r2SCAN+rVV10 run on NaAsTe₂ (P2₁) finished: calculated Eg (direct) = 1.28 eV
QSGW with the vertex run on ZrAuTl (F4̄3m) finished: quasiparticle band gap from QSGW including vertex corrections = 0.40 eV, minimum direct band gap from QSGW with vertex corrections = 0.66 eV